First-principles data

H-terminated Si(100)-(2×1), one H per surface dimer atom, reaction Si-H* + Hf(MeCp)2Me2 → Si-Hf(MeCp)2Me* + CH4 (Hf(MeCp)2Me2 = dimethylbis(methylcyclopentadienyl)hafnium), surface cell area 1.18 nm² by rev-vdW-DF2//r²SCAN+rVV10 (remark: r2SCAN+rVV10 missed its lab check on barriers) -> transition-state energy (relative to the separated reactants) 0.38 eV